rhombohedral lithium niobate in R3c, No. 161 / DD-RSH-CAM with spin-orbit coupling / calculated band gap: 6.01 eV [observed: band gap 4.19 eV (ultraviolet reflectivity)]
Mn4CuGa2 in I4/mmm / r2SCAN meta-GGA / density: 7.11 g/cm³ / energy above competing phases: 62 meV/atom / cohesive energy: 3.34 eV/atom / states at Fermi level: 0.36 per eV per atom
V2WO8 in Cmm2, No. 35 / r2SCAN+rVV10 / magnetic moment: 0.00 μB/atom
scandium monoselenide (ScSe) in P63/mmc, No. 194 / DFT (PBEsol) / density: 5.18 g/cm³ / energy above competing phases: 32 meV/atom / states at Fermi level: 0.69 per eV per atom
Ra2PbTiO6 in Amm2, No. 38 / r2SCAN meta-GGA / volume: 15.2 Å³/atom
IrPTe in P213, No. 198, temperature: 300 / r2SCAN meta-GGA / lattice thermal conductivity along c at 300 K by the Boltzmann equation in r2SCAN: 36.27 W/(m K) / rise in the lattice thermal conductivity in r2SCAN at 300 K with one isotope of each element: 7.6 %
Ba4AgAs in R-3m / r2SCAN+rVV10 / volume: 50.0 Å³/atom
ScAsO4 in I41/amd, temperature: 300 / Boltzmann equation in PET-MAD, on a structure that the potential relaxed and DFT didn't / share of the lattice thermal conductivity that is tunnelling between modes at 300 K by the Boltzmann equation in a learned potential: 4.68 % / share of the heat-carrying phonons' scattering that is by four-phonon collisions at 300 K by the Boltzmann equation in a learned potential: 8.0 % / free path beyond which half of the heat is carried at 300 K by the Boltzmann equation in a learned potential: 23.9 nm / lattice thermal conductivity along a at 300 K by the Boltzmann equation in a learned potential: 9.20 W/(m K) / lattice thermal conductivity along b at 300 K by the Boltzmann equation in a learned potential: 9.20 W/(m K) / lattice thermal conductivity along c at 300 K by the Boltzmann equation in a learned potential: 13.19 W/(m K)
TiGe3 in Pm-3m, No. 221 / DFT (PBEsol) / volume: 16.4 Å³/atom
K2LiSi4As5Te2 in Cmc21 / DD-RSH-CAM with spin-orbit coupling / calculated excess of the least direct gap over the band gap by DD-RSH-CAM: 0.42 eV
PtSn3Se4S4 in R-3m, No. 166 / r2SCAN+rVV10 / volume: 23.8 Å³/atom
NbRhGe in F-43m, No. 216, (331) face / r2SCAN+rVV10 (remark: may be polar) / surface energy: 2.53 J/m2
MgB2C in Cmcm, No. 63 / r2SCAN meta-GGA / volume: 9.5 Å³/atom
KInSe in Pmn21, No. 31, gap: HSE06, wavelength: 589, thickness: 500 / r2SCAN+rVV10 / calculated Kane energy of the transition across the least direct gap: 2.07 eV
Li2NiPt3 in P-62m, No. 189, (11-21) face / r2SCAN meta-GGA / surface energy: 1.53 J/m2
Zn2SnGeN4 in I-42m, No. 121, temperature: 300 / r2SCAN+rVV10 / lattice thermal conductivity along c at 300 K by the Boltzmann equation in r2SCAN: 48.07 W/(m K) / rise in the lattice thermal conductivity in r2SCAN with dispersion forces at 300 K with one isotope of each element: 12.5 %